According to r2SCAN on r2SCAN+rVV10 geometries, reacted CF3COOH (turned into C3H4F3O2 (with CH3 from the slab, on Si)) on α-cristobalite SiO2(101) with 2.4 OSiMe3 and 2.4 OH per nm² (coverage 0.61 per nm²) (remark: one of several forms of this termination; other products may be lower) has a shift of the vacuum level by the adsorbate (relative to the adsorbate-free surface) of 0.14 eV.